We ran HSE06 on r²SCAN+rVV10 geometries on a free-standing (001) slab of tetragonal (P42/nmc) HfO2 with 8 cation layers (indexing cell: 3.6 × 3.6 × 5.2 Å, adsorbates: none) (remark: not checked against measurements) and found that its surface energy γ (mean of both faces) is 1.33 J m⁻², its E − E(bulk monoclinic P21/c) is 418.9 meV per cation, its energy of the parent bulk crystal relative to the bulk monoclinic (P21/c) phase is 154.7 meV per cation and its magnitude of the vacuum-level offset between the two faces is 0.00 eV.
We ran r²SCAN on r²SCAN+rVV10 geometries on a free-standing (101) slab of tetragonal (P42/nmc) ZrO2 with 4 cation layers (indexing cell: 3.6 × 3.6 × 5.2 Å, adsorbates: none) (remark: not checked against measurements) and found that its surface energy γ (mean of both faces) is 1.24 J m⁻², its E − E(bulk monoclinic P21/c) is 518.1 meV per cation, its energy of the parent bulk crystal relative to the bulk monoclinic (P21/c) phase is 79.8 meV per cation and its magnitude of the vacuum-level offset between the two faces is 0.00 eV.
When a Pbcn Hf0.5Zr0.5O2 (101) slab in vacuum (8 cation layers) (bare slab with cations ordered in alternating Hf and Zr planes, Miller indices for a 4.9 × 5.7 × 5.2 Å cell) is calculated with HSE06 on r²SCAN+rVV10 geometries (remark: not checked against measurements; it may have no barrier to the lower form; only metastable), the surface energy γ (mean of both faces) is 1.54 J m⁻², the E − E(bulk monoclinic P21/c) is 575.8 meV per cation and the magnitude of the vacuum-level offset between the two faces is 0.99 eV.
When a free-standing (100)-cut membrane of rutile-structured SnO2 (P42/mnm) comprising 6 cationic layers (2×1 cell of area 30 Å², 2 O on each side replaced one-for-one with NH) is calculated with PBEsol on r²SCAN+rVV10 geometries (remark: not checked against measurements), the surface energy γ (mean of both faces, relative to the crystal and free NH3 and H2O at 0 K) is 1.56 J m⁻², the energy relative to the bulk rutile (P42/mnm) phase and free NH3 and H2O at 0 K is 494.9 meV per cation and the substitution energy relative to the clean slab, per O replaced by NH, with NH3 as reactant and H2O as by-product (negative if exothermic) is 0.282 eV.